Calculated properties

At the r²SCAN+rVV10 level, the reaction Si-H + H2 → Si-H + H2 of one molecule with one Si-H bond in non-crystalline SiCN hydrogenated to 39 at.% H (cell formula Si$_{36}$N$_{22}$C$_{28}$H$_{54}$) (at a representative 1.5 Å Si–H bond, with the attacked Si coordinated by 1 H, 1 N and 2 C, and the leaving H by 1 Si) (remark: not checked against measurements; the glass is a bond-switching model) shows an energy of the molecule beside the bond before it reacts (relative to the free gas and the empty glass) of -0.09 eV.

According to r²SCAN+rVV10, the reaction Si-H + H2 → Si-H + H2 of one molecule with one Si-H bond in amorphous Si$_{44}$N$_{62}$H$_{26}$ (a model of SiN:H at 20 at.% H concentration) (for one typical Si–H bond of length 1.48 Å, with Si bound to 1 H and 3 N and the departing H bound to 1 Si) (remark: not checked against measurements; the glass is a bond-switching model) has an energy of the molecule beside the bond before it reacts (relative to the free gas and the empty glass) of -0.05 eV.

At the r²SCAN+rVV10 level, the reaction Si-O + NH3 → Si-NH2 + H-O of one molecule with one Si-O bond in porous methylated silica glass (SiCOH) containing two CH3 groups per three Si (modeled by Si$_{27}$C$_{18}$O$_{45}$H$_{54}$) (attack on Si bonded to 4 O, cleaving one typical 1.63 Å bond to O that bridges 2 Si at 137°) (remark: not checked against measurements; the glass is a bond-switching model) shows an energy of the molecule beside the bond before it reacts (relative to the free gas and the empty glass) of 0.14 eV.

According to r²SCAN on r²SCAN+rVV10 geometries, the reaction Si-O + H2O → Si-OH + H-O of one molecule with one Si-O bond in amorphous-phase SiO$_{2}$ (single 1.63 Å bond picked for low TS energy, attacked Si 4-fold coordinated by O, leaving O 2-fold coordinated by Si, bond angle at that O 117°) (remark: not checked against measurements; a learned potential made the glass) has an energy of the molecule beside the bond before it reacts (relative to the free gas and the empty glass) of -0.24 eV.

At the r²SCAN+rVV10 level, the reaction Si-C + NH3 → Si-NH2 + H-C of one molecule with one Si-C bond in non-crystalline silicon oxycarbide containing 9 atom % C but no H (simulation cell Si$_{42}$C$_{10}$O$_{64}$) (one site selected for low TS energy, d(Si–C) = 1.94 Å, attacked Si with 3 O and 1 C neighbors, leaving C with 4 Si, ∠Si–C–Si = 106°, 110°, 114° from the attacked bond) (remark: not checked against measurements; the glass is a bond-switching model) shows an energy of the molecule beside the bond before it reacts (relative to the free gas and the empty glass) of -0.75 eV.

According to r²SCAN+rVV10, the reaction Si-O + H2 → Si-H + H-O of one molecule with one Si-O bond in amorphous-phase Si$_{2}$N$_{2}$O (single site chosen for a low-energy transition state: bond length 1.64 Å, Si under attack with 1 O and 3 N neighbors, departing O with 2 Si neighbors and a bond angle of 115°) (remark: not checked against measurements; a learned potential made the glass) has an energy of the molecule beside the bond before it reacts (relative to the free gas and the empty glass) of 0.00 eV.

According to rev-vdW-DF2 on r²SCAN+rVV10 geometries, the reaction Si-O + H2O → Si-OH + H-O of one molecule with one Si-O bond in a-SiO$_{2}$ with OH:Si = 1:6 (Si$_{36}$O$_{75}$H$_{6}$ cell) (attack on Si bonded to 4 O, cleaving one typical 1.62 Å bond to O that bridges 2 Si at 131°) (remark: not checked against measurements; the glass is a bond-switching model) has an energy of the molecule beside the bond before it reacts (relative to the free gas and the empty glass) of -0.26 eV.

According to rev-vdW-DF2 on r²SCAN+rVV10 geometries, the reaction Si-C + H2 → Si-H + H-C of one molecule with one Si-C bond in amorphous SiOCN (hydrogen content 11 at.%, cell composition Si$_{40}$O$_{40}$N$_{18}$C$_{10}$H$_{14}$) (one bond chosen for product stability, 1.98 Å long, coordination 3 O + 1 C at the attacked Si and 2 H + 2 Si at the leaving C, angles to the bond at that C 101°, 102°, 140°) (remark: not checked against measurements; the glass is a bond-switching model) has an energy of the molecule beside the bond before it reacts (relative to the free gas and the empty glass) of -0.17 eV.

At the r²SCAN on r²SCAN+rVV10 geometries level, the reaction B-N + H2 → B-H + H-N of one molecule with one B-N bond in a-BN (sp²) (for one 1.48 Å B–N bond chosen for its low-energy transition state, attacked B coordinated by 3 N, leaving N by 3 B, B–N–B angles 102° and 143° to that bond) (remark: not checked against measurements; the glass is a bond-switching model) shows an energy of the molecule beside the bond before it reacts (relative to the free gas and the empty glass) of -0.07 eV.

At the PBE0-D3(BJ) on r²SCAN+rVV10 geometries level, the reaction Si-O + H2O → Si-OH + H-O of one molecule with one Si-O bond in amorphous HfSiO4 (at one 1.61 Å bond picked as typical, with the attacked Si bonded to 4 O, and the leaving O to 1 Si and 2 Hf at angles of 96° and 159° to the bond) (remark: not checked against measurements; a learned potential made the glass; other bonds change too; the search is unsure in glasses with a metal) shows an energy of the molecule beside the bond before it reacts (relative to the free gas and the empty glass) of 0.21 eV.

At the r²SCAN on r²SCAN+rVV10 geometries level, the reaction Ti-O + H2O → Ti-OH + H-O of one molecule with one Ti-O bond in amorphous-phase TiSi$_{2}$O$_{6}$ (at one 2.18 Å bond selected for low transition-state and product energies, attacked Ti coordinated by 6 O, leaving O by 3 Ti, Ti–O–Ti angles of 92° and 98° to the breaking bond) (remark: not checked against measurements; a learned potential made the glass; other bonds change too; the search is unsure in glasses with a metal) shows an energy of the molecule beside the bond before it reacts (relative to the free gas and the empty glass) of -0.88 eV.

According to r²SCAN on r²SCAN+rVV10 geometries, the reaction Si-H + NH3 → Si-NH2 + H2 of one molecule with one Si-H bond in hydrogenated amorphous SiC with 42 atomic percent hydrogen (simulated as Si$_{40}$C$_{44}$H$_{60}$) (for one reaction site picked to give a low-energy transition state, where H bonded to 1 Si is displaced from Si bonded to 1 H and 3 C, breaking a 1.5 Å bond) (remark: not checked against measurements; the glass is a bond-switching model) has an energy of the molecule beside the bond before it reacts (relative to the free gas and the empty glass) of -0.04 eV.